First-principles data

Q: What does r2SCAN+U+rVV10 give for CuRe2(NH3)4O8 [P-1]?
A: The magnetisation is 0.042 T.

Q: What does r2SCAN+U give for RbCu₂SnF₈ [P1̄]?
A: The magnetisation is 0.062 T and the spin polarisation at Fermi level is -100 %.

Q: What does r2SCAN meta-GGA give for CaNi₂Cu [R3m]?
A: The magnetisation is 0.099 T and the spin polarisation at Fermi level is -15 %.

Task: estimate the r2SCAN meta-GGA result for WNi₃Rh₂ [Cmmm].
Answer: magnetisation 0.054 T and spin polarisation at Fermi level -9 %

Task: estimate the r2SCAN+rVV10 result for Ag3RuBr7 [Cm].
Answer: magnetisation 0.081 T and spin polarisation at Fermi level -82 %

Q: What does r2SCAN meta-GGA give for KCaCd2F8 [Pmmm]?
A: The magnetisation is 0.068 T.

Task: estimate the r2SCAN+U result for MgVF₆ [C2/m].
Answer: magnetisation 0.11 T

Task: estimate the r2SCAN meta-GGA result for LaRh₄O₈ [R3̄m].
Answer: magnetisation 0.065 T and spin polarisation at Fermi level -77 %

Task: estimate the r2SCAN+U result for MnF₃ [P1̄].
Answer: magnetisation 0.90 T

Q: What does r2SCAN+rVV10 give for Rb₂NpCl₂F₄ [C2/m]?
A: The magnetisation is 0.16 T.

Q: What does r2SCAN meta-GGA give for Zr₉Ir₇In₁₄ [Fm3̄m]?
A: The magnetisation is 0.006 T and the spin polarisation at Fermi level is 10 %.

Task: estimate the r2SCAN+U result for TlCe(SO4)2 [R-3m].
Answer: magnetisation 0.068 T